- NaPbF₃ (No. 182): DFT-PBEsol mass density 5.71 g/cc
- BiTeI (No. 156): r2SCAN+rVV10 mass density 6.68 g/cc, energy relative to competing phases -31 meV/atom, cohesive energy (E_coh) 2.58 eV per atom [measured: density 6.91 g/cm³ (experimental density)]
- Li₁₅Cu₈Si₈ (No. 216): DFT-r2SCAN mass density 3.60 g/cc, energy relative to competing phases 24 meV/atom, cohesive energy (E_coh) 3.23 eV per atom, D(E_F) 0.26 per eV per atom
- Dy₂Cu₂As (No. 194): DFT-r2SCAN mass density 8.47 g/cc, energy relative to competing phases 75 meV/atom, D(E_F) 0.55 per eV per atom
- SrRhSb (No. 187): DFT (LDA) mass density 6.93 g/cc, D(E_F) 0.88 per eV per atom
- SnSb₂Te (No. 160): DFT-r2SCAN mass density 6.13 g/cc, energy relative to competing phases 13 meV/atom, cohesive energy (E_coh) 2.77 eV per atom, D(E_F) 0.06 per eV per atom
- hexagonal InGaO₃: DFT-r2SCAN mass density 6.71 g/cc, energy relative to competing phases -2 meV/atom, cohesive energy (E_coh) 4.72 eV per atom
- LaAgTa₄O₁₂ (No. 38): DFT-r2SCAN mass density 7.96 g/cc, energy relative to competing phases 14 meV/atom, cohesive energy (E_coh) 7.04 eV per atom
- NbH (Cccm): DFT-r2SCAN mass density 7.51 g/cc, D(E_F) 0.25 per eV per atom [measured: NbH (phase not stated): density 7.6 g/cm³]
- HgZnAs4 (F222): r2SCAN+rVV10 mass density 6.76 g/cc, energy relative to competing phases 60 meV/atom, cohesive energy (E_coh) 2.49 eV per atom
- LuMgPdIn₄ (No. 123): DFT-PBEsol mass density 8.28 g/cc, D(E_F) 0.33 per eV per atom
- PdBr₂ (No. 58): r2SCAN+rVV10 mass density 5.42 g/cc, energy relative to competing phases 34 meV/atom, cohesive energy (E_coh) 2.84 eV per atom [measured: PdBr2 (P21/c): cohesive energy 2.47 eV per atom (heats of formation); PdBr2 (monoclinic, P21/c): density 5.173 g/cm³ (289 K)]
- WOSCl₆ (No. 1): r2SCAN+rVV10 mass density 3.38 g/cc, cohesive energy (E_coh) 3.50 eV per atom
- LiGaRh4O8 (F-43m): DFT-r2SCAN mass density 6.73 g/cc, energy relative to competing phases 11 meV/atom, cohesive energy (E_coh) 4.75 eV per atom
- Bi₄ZrTi₂O₁₂ (No. 41): DFT-r2SCAN mass density 7.80 g/cc, energy relative to competing phases 33 meV/atom, cohesive energy (E_coh) 5.38 eV per atom
- Li2Ga3 (R-3m): DFT-r2SCAN mass density 4.62 g/cc, energy relative to competing phases 134 meV/atom, cohesive energy (E_coh) 2.53 eV per atom, D(E_F) 0.27 per eV per atom
- MgPdSe (No. 216): r2SCAN+rVV10 mass density 6.16 g/cc, cohesive energy (E_coh) 3.70 eV per atom, D(E_F) 0.092 per eV per atom
- Si₄B₂As₄O₁₇ (No. 8): r2SCAN+rVV10 mass density 3.44 g/cc, energy relative to competing phases 45 meV/atom, cohesive energy (E_coh) 5.70 eV per atom
- Na₃AlP₂ (No. 72): DFT-r2SCAN mass density 1.96 g/cc, energy relative to competing phases -67 meV/atom, cohesive energy (E_coh) 2.92 eV per atom [measured: density 1.94 g/cm³ (orthorhombic, X-ray density)]
- Na2HgTiO4 (P2/c): DFT-r2SCAN mass density 5.99 g/cc, energy relative to competing phases 19 meV/atom, cohesive energy (E_coh) 4.41 eV per atom
- alpha-Li₃BN₂: r2SCAN+rVV10 mass density 1.80 g/cc, energy relative to competing phases -201 meV/atom, cohesive energy (E_coh) 4.44 eV per atom [measured: Li3BN2 (α, tetragonal, P42212): density 1.75 g/cm³ (experimental density)]
- NaRa(CO₃)F (No. 174): DFT-r2SCAN mass density 5.18 g/cc, cohesive energy (E_coh) 5.32 eV per atom
- KSbCl₄ (No. 40): r2SCAN+rVV10 mass density 2.97 g/cc, energy relative to competing phases 14 meV/atom, cohesive energy (E_coh) 3.00 eV per atom
- I-AuBr (I41/amd): r2SCAN+D4 mass density 8.11 g/cc, energy relative to competing phases 20 meV/atom [measured: AuBr (phase not stated): density 7.9 g/cm³]
- In₃OBr (No. 160): DFT-r2SCAN mass density 5.13 g/cc, energy relative to competing phases 301 meV/atom, cohesive energy (E_coh) 2.90 eV per atom
- K₃Cu₃P₂ (No. 166): r2SCAN+rVV10 mass density 3.40 g/cc, energy relative to competing phases -40 meV/atom, cohesive energy (E_coh) 3.18 eV per atom
- KCuZrS₃ (No. 63): DFT-PBE mass density 3.63 g/cc, energy relative to competing phases -95 meV/atom, cohesive energy (E_coh) 4.59 eV per atom
- SrAc2Te7 (Cmmm): r2SCAN+rVV10 mass density 6.75 g/cc, energy relative to competing phases 63 meV/atom, cohesive energy (E_coh) 4.07 eV per atom, D(E_F) 0.18 per eV per atom
- YN (P63/mmc), no spin: DFT-r2SCAN mass density 4.98 g/cc, cohesive energy (E_coh) 6.31 eV per atom [measured: YN (Fm-3m): cohesive energy 1197 kJ/mol (heats of formation); YN (cubic, Fm-3m): density 5.9 g/cm³ (theoretical (fully dense) density)]
- SrSb2 (P21/m): r2SCAN+rVV10 mass density 5.76 g/cc, energy relative to competing phases -9 meV/atom, cohesive energy (E_coh) 3.33 eV per atom, D(E_F) 0.03 per eV per atom
- AgInSn (No. 69): DFT-r2SCAN mass density 8.19 g/cc, energy relative to competing phases 89 meV/atom, cohesive energy (E_coh) 2.80 eV per atom, D(E_F) 0.41 per eV per atom
- RbLiCu2Cl4 (I222): r2SCAN+rVV10 mass density 3.10 g/cc, energy relative to competing phases 41 meV/atom, cohesive energy (E_coh) 3.39 eV per atom